Q: What does LAK on r2SCAN geometries give for a Ga atom (bonded to 4 O at 1.84 to 1.87 Å) in amorphous InGaZnO4 (cooled at 270 K/ps) (defect-free, quenched sample 7) (remark: such values missed their lab check; a learned potential made the glass)?
A: The ⁷¹Ga quadrupolar coupling constant C_Q is 20.0 MHz.